DFT results

Task: estimate the DFT (r2SCAN) result for the (112) CaSiP2O8 surface [C2/m] (O-terminated, with O and P beneath).
Answer: outward displacement of the outermost O atoms relative to the slab centre 0.68 Å